Computed values

Within ωB97M-V//r2SCAN+rVV10, the reaction Al* + F* + HBr(g) → AlBr* + HF(g) at a top Al atom (originally bonded to 3 O and 3 F) on fluorinated alpha-Al<sub>2</sub>O<sub>3</sub>(0001), 15.3 F/nm² (1.37 nm² surface cell) (remark: not checked against measurements) is found to have a reaction energy for uptake of the ligand of 1.33 eV.